Computed values

| compound | case | theory | remark | result |
|---|---|---|---|---|
| amorphous form of Ga2O3 | O atom (bonded to 3 Ga; 3.48 Å from the defect) at interstitial H (charge -1; as H on metal; nearest metals Ga at 1.5 Å, Ga at 2.2 Å, Ga at 2.7 Å, Ga at 2.8 Å and Ga at 2.9 Å) | r²SCAN | such values missed their lab check; a learned potential made the glass; usually not the lowest form at this charge | quadrupole coupling C_Q of ¹⁷O 5.39 MHz; field-gradient asymmetry η 0.57 |
| a-GaZnO (Ga:Zn = 1:1) | O atom (bonded to 3 Ga; 3.11 Å from the defect) at an O vacancy holding two H (charge 0; as two H on metals; the missing O was bonded to 2 Ga and 1 Zn; nearest metals Ga at 1.8 Å, Ga at 1.9 Å, Zn at 2.4 Å, Zn at 2.6 Å and Ga at 3.4 Å) | r²SCAN | such values missed their lab check; a learned potential made the glass; includes a lasting rearrangement of the glass | quadrupole coupling C_Q of ¹⁷O 5.07 MHz; field-gradient asymmetry η 0.47 |
| In-Ga-Zn oxide (amorphous, 5:1:6 metal atomic ratio) | O atom (bonded to 1 In, 1 Ga and 1 Zn; 3.81 Å from the defect) at an O vacancy with one H 2.7 Å away (charge -1; as H on metal; the missing O was bonded to 2 In and 2 Zn; the metals nearest to the vacant site are In at 1.7 Å, Zn at 1.9 Å, In at 2.0 Å, Zn at 2.7 Å and Ga at 3.6 Å) | r²SCAN | such values missed their lab check; a learned potential made the glass; it may ionize in a larger cell; metals trap two of the electrons, and in HSE06 such forms are almost never as stable as charge +1 | quadrupole coupling C_Q of ¹⁷O 4.22 MHz; field-gradient asymmetry η 0.52 |
| amorphous Ga-Zn oxide (Ga:Zn = 2:1) | O atom (bonded to 3 Ga and 1 Zn; to 2 Ga and 1 Zn without the defect; 2.60 Å from the defect) at interstitial H (charge -1; as H on metal; nearest metals Zn at 1.7 Å, Ga at 1.7 Å, Ga at 3.2 Å, Ga at 3.3 Å and Ga at 3.4 Å) | r²SCAN | such values missed their lab check; a learned potential made the glass; usually not the lowest form at this charge; includes a lasting rearrangement of the glass | quadrupole coupling C_Q of ¹⁷O -4.12 MHz; field-gradient asymmetry η 0.80 |
| a-GaZnO (Ga:Zn = 5:1) | O atom (bonded to 3 Ga; to 2 Ga and 1 Zn without the defect; 3.33 Å from the defect) at an O vacancy with two H 2.7 and 4.2 Å away (charge +2; as one H on metal and a hydroxyl; the missing O was bonded to 3 Ga; the metals nearest to the vacant site are Ga at 2.0 Å, Ga at 2.1 Å, Ga at 2.4 Å, Ga at 2.8 Å and Ga at 3.4 Å) | LAK on r²SCAN geometries | such values missed their lab check; a learned potential made the glass | quadrupole coupling C_Q of ¹⁷O 4.97 MHz |
| amorphous In-Ga-Zn oxide (In:Ga:Zn = 2:1:3) | O atom (bonded to 1 In and 3 Zn; 3.34 Å from the defect) at an O vacancy (charge 0; the missing O was bonded to 1 In and 3 Zn; nearest metals In at 1.4 Å, Zn at 1.9 Å, Zn at 2.0 Å, Zn at 2.2 Å and Zn at 3.2 Å) | HSE06 on r²SCAN geometries | such values missed their lab check; a learned potential made the glass; the sign means little, as η is near 1 | quadrupole coupling C_Q of ¹⁷O -0.95 MHz |
| amorphous In-Zn oxide (In:Zn = 2:1) | O atom (bonded to 3 In and 1 Zn; 3.71 Å from the defect) at an O vacancy holding one H (charge +1; as H on metal; the missing O was bonded to 3 In and 1 Zn; nearest metals In at 2.0 Å, Zn at 2.2 Å, In at 2.2 Å, In at 2.7 Å and Zn at 3.3 Å) | r²SCAN | such values missed their lab check; a learned potential made the glass | quadrupole coupling C_Q of ¹⁷O 3.19 MHz; field-gradient asymmetry η 0.83 |
| a-InZnO (In:Zn = 5:1) | O atom (bonded to 4 In; 3.44 Å from the defect) at interstitial H (charge -1; as a hydroxyl; nearest metals Zn at 2.6 Å, In at 2.6 Å, In at 2.7 Å, In at 2.8 Å and In at 2.8 Å) | HSE06 on r²SCAN geometries | such values missed their lab check; a learned potential made the glass; it may ionize in a larger cell; metals trap two of the electrons, and in HSE06 such forms are almost never as stable as charge +1; includes a lasting rearrangement of the glass | quadrupole coupling C_Q of ¹⁷O -4.24 MHz |
| In-Ga-Zn oxide (amorphous, 1:4:1 metal atomic ratio) | O atom (bonded to 1 In and 2 Ga; 2.78 Å from the defect) at an O vacancy holding two H (charge +2; as one H on metal and a hydroxyl; the missing O was bonded to 1 In, 1 Ga and 2 Zn; nearest metals Zn at 1.9 Å, Zn at 2.0 Å, Ga at 2.2 Å, In at 2.4 Å and Ga at 3.5 Å) | r²SCAN | such values missed their lab check; a learned potential made the glass; the structure isn't a minimum in HSE06 | quadrupole coupling C_Q of ¹⁷O 5.73 MHz; field-gradient asymmetry η 0.21 |
| In-Ga-Zn oxide (amorphous, 2:3:1 metal atomic ratio) | O atom (bonded to 1 In and 2 Ga; 3.31 Å from the defect) at interstitial H (charge +1; as a hydroxyl; nearest metals Ga at 2.5 Å, In at 2.6 Å, Zn at 2.7 Å, In at 2.8 Å and Ga at 2.8 Å) | r²SCAN | such values missed their lab check; a learned potential made the glass; the sign means little, as η is near 1 | quadrupole coupling C_Q of ¹⁷O -5.36 MHz; field-gradient asymmetry η 0.91 |
| a-InZnO (In:Zn = 1:1) | O atom (bonded to 4 In; 2.47 Å from the defect) at interstitial H (charge +1; as a hydroxyl; nearest metals Zn at 2.2 Å, In at 2.6 Å, In at 2.7 Å, In at 2.7 Å and In at 2.9 Å) | r²SCAN | such values missed their lab check; a learned potential made the glass | quadrupole coupling C_Q of ¹⁷O -1.39 MHz; field-gradient asymmetry η 0.74 |
| a-InGaO (In:Ga = 1:5) | O atom (bonded to 3 Ga at 1.85 to 1.95 Å), defect-free, quenched sample 3 | HSE06 on r²SCAN geometries | such values missed their lab check; a learned potential made the glass | quadrupole coupling C_Q of ¹⁷O 7.42 MHz |